First-principles data

## NaLaS2 [R-3m]
r2SCAN+rVV10 results
La 5d orbital occupancy per atom: 1.8
La 4f orbital occupancy per atom: 0.2
mean energy of the filled lanthanum 4f states measured from the valence band edge: -0.66 eV
S 3p orbital occupancy per atom: 4.9
mean energy of the filled sulfur 3p states measured from the valence band edge: -1.10 eV

## Pd5Pt [Cmmm]
r2SCAN meta-GGA results
TC: 310 K
magnetic ordering temperature in the mean-field approximation: 379 K
paramagnetic Curie–Weiss temperature: 378 K
total magnon bandwidth W_mag: 761 meV